Calculated properties

Compound	Symmetry	System	Theory	Remark	Result
monoclinic HfO2	P21/c	vacancy of Hf next to a vacancy of O, on the O site with 3 Hf neighbours at a mean 2.08 Å, net spin 0 μB at charge -2 and 1 μB at charge -3, in a metastable form at charge -3	r2SCAN	-	mass-weighted displacement ΔQ between the charge states (-2/-3) 3.83 amu^½ Å; largest displacement of an atom between the charge states (-2/-3) 0.35 Å
a-SiO2 with a surface fluorine concentration of 4.1 at./nm²	-	etch step (*O)3SiF + CH3F(g) → (*O)2SiF2 + *OCH3 (CH3F breaking the Si-O back bond), attack on the 1.61 Å bond of the Si with pre-reaction bonds to F (1.56 Å) and O (1.61, 1.62, 1.64 Å), in a cell of 1.45 nm²	transition-state theory on rev-vdW-DF2//r2SCAN+rVV10	r2SCAN+rVV10 missed its lab check on barriers; one patch of a glass that a learned potential made; one site of one small amorphous model; other bonds change too; the surface is metastable, as it has a lower form	log10 of the rate of crossing the barrier in s⁻¹ (from the gas at 1 Torr, per free site, 25 °C) -35.6; log10 of the rate of crossing the barrier in s⁻¹ (from the gas at 1 Torr, per free site, 250 °C) -19.5; log10 of the rate of crossing the barrier in s⁻¹ (from the gas at 1 Torr, per free site, 600 °C) -10.6; log10 of the rate constant of crossing the barrier in s⁻¹ (from the adsorbed state, 25 °C) -29.9; log10 of the rate constant of crossing the barrier in s⁻¹ (from the adsorbed state, 250 °C) -12.0; log10 of the rate constant of crossing the barrier in s⁻¹ (from the adsorbed state, 600 °C) -2.4
carbon-doped InAlP2 (P-4m2) containing 3.4×10²⁰ cm⁻³ of substitutional C_In (3.12% of that sublattice)	-	ordered alloy, charge-neutral dopants repeated periodically, cell at the pristine-host r2SCAN lattice, dopant site symmetry m (Cs), spin-orbit omitted	r2SCAN	not checked against measurements; another form is close in energy, and other methods may prefer it	shift on doping of the lowest level into which the valence band edge splits (majority spin) -0.199 eV; spectral weight of the lowest level into which the valence band edge splits (majority spin) 7 %; shift on doping of the second-lowest level into which the valence band edge splits (majority spin) -0.003 eV; spectral weight of the second-lowest level into which the valence band edge splits (majority spin) 47 %; shift on doping of the third-lowest level into which the valence band edge splits (majority spin) 0.037 eV; spectral weight of the third-lowest level into which the valence band edge splits (majority spin) 29 %
intermediate formed when ReF6 undergoes gas-phase ligand exchange with AlI3 to yield ReF5I and AlFI2	-	doublet, old and new bonds simultaneously present	r2SCAN-D4//ωB97X-D3(BJ)	not checked against measurements; strong spin-orbit coupling is left out	enthalpy at 298 K relative to the separated reactants -21.1 kJ/mol
reaction CoCp(CO)2* → Co(cyclo[CCHCHCHCH])(CO)2* + H* on Co/Si-terminated CoSi(100) precovered with 6.4 Cl per nm²	-	surface cell area 1.56 nm²	rev-vdW-DF2	this method missed its lab check on clean surfaces' barriers; any barrier to entering the layer is left out	energy of the transition state relative to the gas-phase reactant -0.56 eV
bare rutile TiO2(110)	-	ordered monolayer of the carboxylic acid C12H22O2 (R-COOH → RCOO* + H*, R = undec-10-enyl, H* on a surface anion)	optB88-vdW on rev-vdW-DF2 geometries	this kind of calculation missed its lab check; sensitive to the slab's thickness; at one density or more, not every molecule is bonded to the surface; at one density or more, protons moved, so the layer isn't quite the equation's product	packing density with the lowest energy per molecule (out of 2.61, 3.49 and 5.23) 2.61 molecules/nm²
amorphous In-Zn oxide (In:Zn = 1:3)	-	Zn atom (bonded to 4 O; 2.35 Å from the defect) at interstitial H (charge +1; as a hydroxyl; nearest metals Zn at 2.4 Å, Zn at 2.4 Å, Zn at 2.6 Å, Zn at 2.6 Å and In at 2.6 Å)	HSE06 on r2SCAN geometries	such values missed their lab check; a learned potential made the glass	quadrupole coupling C_Q of ⁶⁷Zn -19.5 MHz
the reaction H2* + O* → OH* + H* on Ru(10-15) precovered with 8.9 O per nm²	-	1.35 nm² cell	harmonic transition-state theory on r2SCAN+rVV10//rev-vdW-DF2	the same calculation in rev-vdW-DF2 missed its lab check on clean surfaces' barriers; the layer rearranges into a higher form than its reference, and a lower one may exist; the search may have missed a lower arrangement of the layer	log10 of the forward rate constant in s⁻¹ (200 °C, per site at unit coverages) 7.9; log10 of the forward rate constant in s⁻¹ (300 °C, per site at unit coverages) 8.6; log10 of the forward rate constant in s⁻¹ (400 °C, per site at unit coverages) 9.1
amorphous In-Ga-Zn oxide (In:Ga:Zn = 3:2:1)	-	O atom (bonded to 1 In, 1 Ga and 1 Zn; 3.07 Å from the defect) at an O vacancy holding one H (charge +1; as H on metal; the missing O was bonded to 1 Ga and 3 Zn; nearest metals Ga at 1.8 Å, Zn at 2.1 Å, Zn at 2.4 Å, Zn at 2.5 Å and In at 3.2 Å)	r2SCAN	not checked against measurements; a learned potential made the glass; without the cell's charged background, about 0.2 eV higher per unit of positive charge; with the core hole its sign may differ	initial-state O 1s binding-energy shift (relative to its element's mean in the defect-free film) -0.10 eV; initial-state O 1s binding-energy shift (relative to the same atom without the defect) 0.22 eV
gaseous W(CO)2	-	name: dicarbonyltungsten	CCSD(T)//ωB97X-D3(BJ)	-	adiabatic electron affinity 1.79 eV
sapphire (Al2O3)	-	substitutional Y impurity at the Al site neighboring a substitutional N impurity at the O site, q = +1, point group C1	r2SCAN	-	bond length N-O (at the defect) 1.567 Å; net spin moment 0 μB
pristine m-ZrO2(-111)	-	ordered monolayer of the thiol C11H22S (R-SH → RS* + H*, R = undec-10-enyl, H* on a surface anion), 1-molecule cell, 2.25 molecules/nm²	r2SCAN+rVV10 on rev-vdW-DF2 geometries	this kind of calculation missed its lab check; such changes were mostly too negative	change in work function on coating (the step in the vacuum level, with no band bending) -0.63 eV